We ran r2SCAN meta-GGA on the V_S⁰ defect in hexagonal La3CrWO6S3 [P63/m] (sulfur chemical potential at its upper limit) and found that its defect formation energy is 2.6 eV.
When a neutral C vacancy in Cr2AlC MAX phase [P63/mmc] (C-rich) is calculated with r2SCAN meta-GGA, the defect formation energy is 1.0 eV.
When the V_O⁰ defect in N-melilite (Y2Si3O3N4) (2c site (0, 0.5, 0.82), under O-rich conditions) is calculated with r2SCAN meta-GGA, the defect formation energy is 5.6 eV.
We ran r2SCAN meta-GGA on the V_Sr⁰ defect in orthorhombic SrPdIn [Pnma] (strontium chemical potential at its upper limit) and found that its defect formation energy is 2.6 eV.
When the V_In⁰ defect in trigonal InGeSe3 [P-31m] (indium chemical potential at its upper limit) is calculated with r2SCAN+rVV10 (remark: ends as Se on In's site beside a vacancy of Se), the defect formation energy is 4.2 eV.
We ran r2SCAN meta-GGA on the V_Zn⁰ defect in spinel zinc gallium oxide [Fd-3m] (zinc chemical potential at its upper limit) and found that its defect formation energy is 7.4 eV.
We ran r2SCAN meta-GGA on a neutral Ga vacancy in Heusler Ru2MnGa [Fm-3m] (Ga-rich) (remark: ends as Ru on Ga's site beside a vacancy of Ru) and found that its defect formation energy is 3.7 eV.
We ran r2SCAN+rVV10 on the V_P⁰ defect in monoclinic Cs3BP2 [C2/c] (phosphorus chemical potential at its upper limit) and found that its defect formation energy is 3.8 eV.
We ran r2SCAN+rVV10 on a neutral Te vacancy in AgMg2AlTe4 [I-42m] (Te-rich) and found that its defect formation energy is 3.1 eV.
We ran r2SCAN+U on a neutral Ni vacancy in beta-Ni2As2O7 [C2/m] (Ni-rich) (remark: Another defect let the crystal relax to a form that is 3 meV per atom lower, so the crystal is unstable at 0 K) and found that its defect formation energy is 5.5 eV.
We ran r2SCAN meta-GGA on the V_S⁰ defect in tetragonal Zn4TeSe2S [I-42m] (sulfur chemical potential at its upper limit) and found that its defect formation energy is 3.9 eV.
We ran r2SCAN+U on the V_Cr⁰ defect in tetragonal CrZrF6 [I4/mmm] (chromium chemical potential at its upper limit) and found that its defect formation energy is 1.9 eV.
When the V_O⁰ defect in rhombohedral Ba3In(BO3)3 [R-3] (18f position, fractional coordinates 0.05, 0.16, 0.38, oxygen-rich environment) is calculated with r2SCAN meta-GGA, the defect formation energy is 5.6 eV.
We ran r2SCAN meta-GGA on the V_Pd⁰ defect in orthorhombic La2PdZn3 [Pmm2] (palladium chemical potential at its upper limit) and found that its defect formation energy is 2.1 eV.
We ran r2SCAN meta-GGA on the V_Nb⁰ defect in orthorhombic NbCoP [Pnma] (niobium chemical potential at its upper limit) and found that its defect formation energy is 1.9 eV.
We ran r2SCAN meta-GGA on the V_Ag⁰ defect in orthorhombic AgCu2PS4 [Pmn21] (silver chemical potential at its upper limit) and found that its defect formation energy is 0.2 eV.
When a neutral Bi vacancy in Bi2In4S9 [P21/m] (site 2e at 0.1 0.25 0.1, Bi-rich) is calculated with r2SCAN+rVV10, the defect formation energy is 3.0 eV.
We ran r2SCAN meta-GGA on the V_Li⁰ defect in orthorhombic KLi2As [Pmmn] (lithium chemical potential at its upper limit) and found that its defect formation energy is 1.6 eV.
When the V_Ta⁰ defect in Ta2AlC MAX phase (tantalum chemical potential at its upper limit) is calculated with r2SCAN meta-GGA, the defect formation energy is 3.2 eV.
We ran r2SCAN meta-GGA on a neutral Ir vacancy in Ir2Al9 [P21/c] (Ir-rich) and found that its defect formation energy is 4.2 eV.
When the V_Fe⁰ defect in monoclinic MgFeF4 [C2/c] (iron chemical potential at its upper limit) is calculated with r2SCAN+U, the defect formation energy is 3.2 eV.
When the V_Y⁰ defect in monoclinic Y6C3Te2 [C2/m] (Wyckoff 4i, x = 0.27, y = 0, z = 0.82, yttrium-rich growth) is calculated with r2SCAN meta-GGA, the defect formation energy is 3.4 eV.
We ran r2SCAN meta-GGA on the V_Zn⁰ defect in monoclinic zinc metasilicate pyroxene (Wyckoff position 4e at (0, 0.77, 0.25), Zn-rich limit) and found that its defect formation energy is 6.7 eV.
When the V_N⁰ defect in orthorhombic lanthanum dicyanamide (LaC6N9) [Cmcm] (8f position, fractional coordinates 0, 0.34, 0.01, nitrogen-rich environment) is calculated with r2SCAN meta-GGA, the defect formation energy is 1.9 eV.